Simulation summary

## YNiGa3 (Pnma)
DFT (r2SCAN) results
reflectance at 450 nm: 53 %
reflectance at 550 nm: 51 %
reflectance at 633 nm: 52 %
reflectance at 650 nm: 52 %

## SnIn4CaS8 (R3m, rhombohedral)
r2SCAN+rVV10 results
reflectance at 450 nm: 29 %
reflectance at 550 nm: 23 %
reflectance at 633 nm: 22 %
reflectance at 650 nm: 21 %